Al(111) (clean surface), surface Al atom (bonded to 9 Al, and to O of the adsorbate; level with the adsorbate-free surface's top heavy atom; one of 2 alike) beside reacted H2O2 (split into H2O (on Al) and O (on Al)), surface coverage 0.91 nm⁻² by r2SCAN+rVV10 (remark: other products may be lower) => length of the shortest aluminum–aluminum bond 2.76 Å, longest Al–Al bond 3.00 Å, Al(surface)-O(adsorbate) bond distance 1.83 Å
the reactant complex of the gas-phase protolysis TaF5 + CH3SH → Ta(CH3S)F4 + HF, singlet by PW6B95-D3(BJ)//ωB97X-D3(BJ) (remark: not checked against measurements) => enthalpy minus the summed enthalpies of the isolated reactants, all at 298 K -77.8 kJ mol⁻¹